Cu$_{2}$ZnSiSe$_{2}$S$_{2}$ [C2, no. 5]
functional: DFT (r2SCAN)
formation energy per atom: -0.58 eV/atom

Ca$_{2}$Ni$_{3}$O$_{8}$ [C2/m, no. 12]
functional: r2SCAN+rVV10
ρ: 4.48 g/cm3
energy relative to competing phases: -13 meV/atom
E$_{coh}$: 4.95 eV/atom

Y$_{3}$Cu$_{5}$(021) [Cmcm, no. 63]
functional: DFT (r2SCAN)
E$_{surf}$: 1.29 J/m^2

Zr$_{5}$Co$_{2}$ [C2/c, no. 15]
functional: DFT (r2SCAN)
volume per atom: 19.7 Å³ per atom

Ga$_{11}$WSe$_{30}$ [P1, no. 1]
functional: r2SCAN+rVV10
remark: the magnetic order is undecided
magnetic moment per atom: 0.02 Bohr magnetons per atom

Ru$_{2}$Ir(001) [Cmcm, no. 63]
functional: DFT (r2SCAN)
E$_{surf}$: 2.81 J/m^2

NbGeSb [P4/nmm, no. 129], O$_{i}$
functional: DFT (r2SCAN)
binding energy E$_{b}$ of one inserted O atom: 0.53 eV
effective volume of one added oxygen atom: 13.5 Å³
change in the cell's net magnetic moment due to a single oxygen interstitial: 0.00 μB

Fe3Ni6Zn [P21/m], (113) surface
functional: DFT (r2SCAN)
H adsorption energy (r2SCAN): -0.71 eV
S adsorption energy (r2SCAN): -2.21 eV
r2SCAN-calculated ΔΔE_ads(H − S): 1.50 eV

Rb$_{2}$PtTe$_{2}$ [Immm, no. 71], bands: hse06, direction: fastest, kelvin: 300, field: 100, length: 50
functional: ensemble Monte Carlo (on r2SCAN's valleys corrected by HSE06)
average electron velocity over the first 50 nm at 100 kV/cm: 0.53 10⁷ cm/s
electron mobility parallel to the electric field (Monte Carlo): 66 cm²/(V s)

Mg$_{2}$Ag$_{3}$ [I4/mmm, no. 139]
functional: DFT (r2SCAN)
calculated VBM–CBM gap: 0.00 eV

Ga$_{15}$MoSe$_{40}$ [P1, no. 1]
functional: r2SCAN+rVV10
remark: the magnetic order is undecided
magnetic moment per atom: 0.02 Bohr magnetons per atom

ThCoSi$_{3}$(110) [I4mm, no. 107], spin-paired calculation
functional: DFT (r2SCAN)
E$_{surf}$: 1.53 J/m^2